{"formula": "CoO (cobalt(II) oxide)", "sg": "Cmc2_1", "xc": "PBEsol+SOC", "net magnetic moment μ [μB/atom]": 0.00}
{"formula": "KRhF6", "sg": "R-3", "case": "external pressure of 5 GPa", "xc": "hybrid DFT (HSE06)", "net magnetic moment μ [μB/atom]": 0.25}
{"formula": "ordered TiCd0.75Hg0.25", "sg": "I4/mmm", "xc": "DFT (PBEsol)", "net magnetic moment μ [μB/atom]": 0.35}
{"formula": "2H-vanadium disulfide", "sg": "P6_3/mmc", "xc": "r2SCAN+rVV10", "net magnetic moment μ [μB/atom]": 0.33}